{"formula": "KTlO", "sg": "C2/m", "xc": "r2SCAN+rVV10", "enthalpy of formation [eV atom⁻¹]": -1.13}
{"formula": "TbPdSn", "sg": "Pnma", "case": "(101) surface", "xc": "DFT-r2SCAN", "remark": "on (101), S next to Pd and Tb, H to Pd", "r2SCAN E_act for H₂S_ads dissociation [eV]": 0.17, "transition-state (TS) energy for H₂S splitting at the r2SCAN level [eV]": -0.722}
{"formula": "CrSnSbO₆", "sg": "P4₂nm", "xc": "DFT-HSE06", "remark": "the magnetic order is undecided", "total magnetic moment per atom [μB/atom]": 0.00}
{"formula": "RbCrF6", "sg": "R-3", "case": "start: HSE06", "xc": "DFT (HSE06)", "bandgap of the HSE06 calculation used as input to G0W0 [eV]": 2.96}
{"formula": "CaPbTe₂", "sg": "P4/mmm", "case": "(001)-oriented surface", "xc": "r2SCAN+rVV10", "specific surface energy [J/m^2]": 0.40}
{"formula": "TiS₅", "sg": "Cmcm", "xc": "r2SCAN+rVV10", "enthalpy of formation [eV atom⁻¹]": -0.67}
{"formula": "AsTeSe₂", "sg": "P1", "xc": "r2SCAN+rVV10", "total magnetic moment per atom [μB/atom]": 0.00}
{"formula": "Li₄Ca₃Si₂N₆", "sg": "C2/m", "xc": "DFT-r2SCAN", "modulus of elasticity in shear [GPa]": 78, "modulus of elasticity in tension [GPa]": 188}